Task: estimate the LDA on r2SCAN+rVV10 geometries result for an unsupported 8-cation-layer (011) slab cleaved from ferroelectric o-Hf0.5Zr0.5O2 (Pca21) (polar axis c, Hf and Zr in alternate planes, at +1.5% biaxial strain, bare) (remark: not checked against measurements; includes the effect of the field from its faces' net charge; it may have no barrier to the lower form; only metastable).
Answer: surface excess energy per unit area, averaged over both sides and referenced to the equally strained crystal 1.993 J/m2 and total energy referenced to the zero-strain bulk monoclinic phase (space group P21/c) 681.0 meV per cation

Q: What does r2SCAN on r2SCAN+rVV10 geometries give for a free-standing (101) film of 8 cation layers cut from polar orthorhombic (Pca21) HfO2 (polar axis c, with 1 HF taken up on each face per 36 Å² cell) (remark: not checked against measurements; includes the effect of the field from its faces' net charge; it may have no barrier to the lower form; only metastable)?
A: The surface excess energy per unit area relative to the parent crystal and gaseous HF at 0 K, averaged over both sides is 0.767 J/m2 and the E_form from bulk monoclinic P21/c and free molecular HF at 0 K is 279.5 meV per cation.

Task: estimate the LDA on r2SCAN+rVV10 geometries result for a free-standing (011) film of 8 cation layers cut from polar orthorhombic (Pca21) ZrO2 (polar axis c, with 1 × (O replaced by NH) on each face per 38 Å² cell) (remark: not checked against measurements; includes the effect of the field from its faces' net charge; it may have no barrier to the lower form; only metastable).
Answer: slab excess energy over the bulk crystal and isolated NH3 and H2O at 0 K, divided by the combined area of both faces 2.222 J/m2 and total energy referenced to the monoclinic (P21/c) bulk crystal and isolated NH3 and H2O at T = 0 K 695.9 meV per cation

Task: estimate the r2SCAN+rVV10 result for a freestanding GaN thin film with (0001) orientation and 6 cation layers derived from the wurtzite structure (P63mc) (2×2 cell, with 1 × (OH⁻ added on the positive face and H⁺ added on the negative face) per 35 Å² cell) (remark: not checked against measurements; unsure, as the film's gap is nearly or fully closed in r2SCAN+rVV10; without spin, though a triplet is lower in r2SCAN+rVV10; includes the effect of the field from its faces' net charge; it may have no barrier to the lower form; only metastable).
Answer: surface excess energy per unit area relative to the parent crystal and gaseous H2O at 0 K, averaged over both sides 2.346 J/m2, energy relative to bulk wurtzite (P63mc) and isolated H2O at 0 K 428.7 meV per cation, ΔE_rxn per pair of charges added to the faces (clean-slab reference, H2O consumed, exothermic if negative) -5.088 eV and energy relative to the most stable structure found for this film 66 meV per cation